Calculated properties

crystal & symmetry & case & theory & remark & enthalpy of formation [eV atom⁻¹] \\
\hline
SnSi2Ge3 & P3m1 & - & PET-MAD-S 1.6 (machine-learned potential) & - & 0.07 \\
Mg6CdZnO8 & C2/m & - & vdW-DF & - & -2.55 \\
CoCu & P-6m2 & - & LDA & - & 0.16 \\
MoP & P$\bar{6}$m2 & - & BLYP & - & -0.51 \\
CoAl2 & P-3m1 & - & r²SCAN & - & -0.17 \\
Heusler ZrCu2Al & Fm-3m & - & GGA-PBEsol & - & -0.39 \\
ordered WS$_{0.75}$Se$_{1.25}$ & P3m1 & P3m1 order with 15% unlike pairs & PBE+D3(BJ) & - & -0.69 \\
Cr$_3$MoO$_8$ & Pm & - & RPBE & doubtful: it includes the strain energy of another functional's geometry & -1.81 \\
CdFeO2 & P4/mmm & - & rev-vdW-DF2 & - & -1.03 \\
In$_7$BP$_6$As$_2$ & Pm & - & MACE-MPA-0+D3(BJ) (machine-learned potential) & - & -0.08 \\
AgKBr2 & P4/mmm & - & RPBE+D3 & doubtful: it includes the strain energy of another functional's geometry & -1.18 \\
VTaZrSi$_6$ & P2 & - & r²SCAN & - & -0.43 \\